| crystal | space group | case | theory | result |
|---|---|---|---|---|
| GaN | No. 186 | wurtzite structure, in biaxial tension in (11-20), equal strains in the plane, free along its normal | r²SCAN | strain normal to the plane (at 12% biaxial strain) -3.9 % |
| TaN | P-6m2 | WC-type structure, in biaxial tension in (0001), equal strains in the plane, free along its normal | r²SCAN | strain normal to the plane (at 0.8% biaxial strain) -0.3 %; strain normal to the plane (at 2% biaxial strain) -0.7 %; strain normal to the plane (at 4% biaxial strain) -1.2 %; strain normal to the plane (at 6% biaxial strain) -1.8 %; strain normal to the plane (at 8% biaxial strain) -2.2 %; strain normal to the plane (at 10% biaxial strain) -2.6 % |
| W | No. 229 | in shear on (110) along [001], other stresses relaxed | r²SCAN | strain normal to the plane (at 21% shear strain) 4.8 %; strain normal to the plane (at 24.5% shear strain) 6.2 %; strain normal to the plane (at 28% shear strain) 7.7 %; strain normal to the plane (at 31.5% shear strain) 9.1 %; strain normal to the plane (at 35% shear strain) 10.4 %; strain normal to the plane (at 38.5% shear strain) 11.7 % |